When Nd2OsO5 (space group I4/m) is calculated with r²SCAN, the shortest Os–O bond length is 1.92 angstrom and the shortest Nd–O bond length is 2.36 angstrom.
We ran r²SCAN on tetragonal CoPt6Cu (space group P4/mmm) and found that its shortest Co–Pt bond length is 2.73 angstrom, its shortest Pt–Cu bond length is 2.73 angstrom and its dNN(Pt–Pt) is 2.73 angstrom.
When rhombohedral La4Zn2In (space group R-3m) is calculated with r²SCAN, the shortest La–Zn bond length is 3.13 angstrom and the shortest La–In bond length is 3.35 angstrom.
When orthorhombic LaRuIn (space group Pnma) is calculated with r²SCAN, the shortest Ru–In bond length is 2.82 angstrom and the shortest La–Ru bond length is 2.96 angstrom.
We ran r²SCAN on hexagonal La6RhZn2 (space group P-62m) and found that its shortest La–Rh bond length is 2.90 angstrom and its shortest La–Zn bond length is 3.30 angstrom.
When orthorhombic ScHfSn4 (space group Amm2) is calculated with r²SCAN, the dNN(Sn–Sn) is 2.94 angstrom, the shortest Sc–Sn bond length is 3.01 angstrom and the shortest Hf–Sn bond length is 3.02 angstrom.
When monoclinic CsRbZnI4 (space group P2_1/m) is calculated with r2SCAN+rVV10, the shortest Zn–I bond length is 2.59 angstrom, the shortest Rb–I bond length is 3.63 angstrom and the shortest Cs–I bond length is 3.82 angstrom.
When MgTiRh2 (space group P4/mmm) is calculated with r²SCAN, the shortest Ti–Rh bond length is 2.62 angstrom and the shortest Mg–Rh bond length is 2.73 angstrom.
We ran r²SCAN on ScFePd6 (space group P4/mmm) and found that its shortest Fe–Pd bond length is 2.72 angstrom, its dNN(Pd–Pd) is 2.72 angstrom and its shortest Sc–Pd bond length is 2.77 angstrom.
When orthorhombic VRh4Pt (space group Cmmm) is calculated with r²SCAN, the shortest V–Rh bond length is 2.62 angstrom, the shortest Rh–Pt bond length is 2.64 angstrom and the dNN(Rh–Rh) is 2.67 angstrom.
When cubic Li4Cu3AcF12 (space group Im-3) is calculated with r²SCAN, the shortest Cu–F bond length is 1.97 angstrom, the shortest Li–F bond length is 2.00 angstrom and the shortest Ac–F bond length is 2.63 angstrom.
We ran r²SCAN on monoclinic Rb2RaCd2O4 (space group C2/m) and found that its shortest Cd–O bond length is 2.10 angstrom, its shortest Ra–O bond length is 2.74 angstrom and its shortest Rb–O bond length is 2.87 angstrom.
When Ni9Sn2Sb (space group P4/mmm) is calculated with r²SCAN, the dNN(Ni–Ni) is 2.60 angstrom, the shortest Ni–Sb bond length is 2.60 angstrom and the shortest Ni–Sn bond length is 2.60 angstrom.
We ran r²SCAN on cubic La7Zr (space group Fm-3m) and found that its dNN(La–La) is 3.66 angstrom and its shortest La–Zr bond length is 3.66 angstrom.
We ran r²SCAN on orthorhombic Ca3GaP3 (space group Pnma) and found that its shortest Ga–P bond length is 2.42 angstrom and its shortest Ca–P bond length is 2.82 angstrom.
When monoclinic Nb5V3S20 (space group Cm) is calculated with r2SCAN+rVV10, the dNN(S–S) is 2.05 angstrom, the shortest Nb–S bond length is 2.30 angstrom and the shortest V–S bond length is 2.31 angstrom.
When monoclinic Ba2CoNi4Ge4 (space group C2/m) is calculated with r²SCAN, the shortest Ni–Ge bond length is 2.29 angstrom, the shortest Co–Ni bond length is 2.46 angstrom and the shortest Ba–Ge bond length is 3.39 angstrom.
When trigonal Ba9Bi3N2 (space group P-3m1) is calculated with r2SCAN+rVV10, the shortest Ba–N bond length is 2.57 angstrom and the shortest Ba–Bi bond length is 3.87 angstrom.
We ran r²SCAN on CoAl5 (space group Pmma) and found that its shortest Co–Al bond length is 2.34 angstrom.
We ran r²SCAN on Ba3Au2In3 (space group Cmcm) and found that its shortest Au–In bond length is 2.86 angstrom, its shortest Ba–In bond length is 3.46 angstrom and its shortest Ba–Au bond length is 3.50 angstrom.
When La3NiRu (space group Pmmn) is calculated with r²SCAN, the shortest Ni–Ru bond length is 2.63 angstrom, the shortest La–Ru bond length is 2.73 angstrom and the shortest La–Ni bond length is 2.87 angstrom.
When orthorhombic Mg2Ga (space group Pnma) is calculated with r²SCAN, the shortest Mg–Ga bond length is 2.70 angstrom.
We ran r²SCAN on monoclinic IrPdGe2 (space group P2_1/m) and found that its shortest Ir–Ge bond length is 2.44 angstrom and its shortest Pd–Ge bond length is 2.52 angstrom.
When monoclinic CaPtInGa (space group C2/m) is calculated with r²SCAN, the shortest Pt–Ga bond length is 2.59 angstrom, the shortest Pt–In bond length is 2.80 angstrom and the shortest Ca–Pt bond length is 2.94 angstrom.
We ran r²SCAN on orthorhombic SrRh2Al3 (space group Cmcm) and found that its shortest Rh–Al bond length is 2.47 angstrom and its shortest Sr–Al bond length is 3.19 angstrom.
When monoclinic HgGaAlTe2Se2 (space group C2) is calculated with r2SCAN+rVV10, the shortest Al–Se bond length is 2.41 angstrom, the shortest Ga–Se bond length is 2.43 angstrom, the shortest Ga–Te bond length is 2.62 angstrom and the shortest Hg–Se bond length is 2.73 angstrom.
We ran r²SCAN on trigonal Ca3Ga3Ge3O14 (space group P321) and found that its shortest Ge–O bond length is 1.72 angstrom, its shortest Ga–O bond length is 1.83 angstrom and its shortest Ca–O bond length is 2.36 angstrom.
We ran r²SCAN on Co2AlSi (space group Fm-3m) and found that its shortest Co–Al bond length is 2.41 angstrom and its shortest Co–Si bond length is 2.41 angstrom.
We ran r²SCAN on RbPbNpO6 (space group Imma) and found that its shortest Np–O bond length is 1.96 angstrom, its shortest Pb–O bond length is 2.07 angstrom and its shortest Rb–O bond length is 2.91 angstrom.
When orthorhombic Sr2La2Cu3FeO10 (space group Pbam) is calculated with r2SCAN+U, the shortest Cu–O bond length is 1.85 angstrom, the shortest Fe–O bond length is 1.95 angstrom, the shortest La–O bond length is 2.51 angstrom and the shortest Sr–O bond length is 2.59 angstrom.
We ran r²SCAN on Ca2PtIn3 (space group P63/mmc) and found that its shortest Pt–In bond length is 2.85 angstrom and its shortest Ca–In bond length is 3.29 angstrom.
When FeSO3·3H2O (space group P21/c) is calculated with r2SCAN+U+rVV10, the shortest H–O bond length is 0.97 angstrom, the shortest S–O bond length is 1.52 angstrom and the shortest Fe–O bond length is 2.05 angstrom.